At the RPBE on r²SCAN geometries level, substitutional Ga on the Ir site in amorphous Ir₄₅Ta₅₅ (average over sites) (remark: not checked against measurements; a learned potential made the glass; only 2 sites gave a value; sites were chosen for an easy hop of the host's atom) shows a solute–vacancy binding energy for an adjacent Ir vacancy (positive = attraction) of -0.07 eV and a vacancy exchange barrier with a neighboring Ir vacancy of 0.71 eV.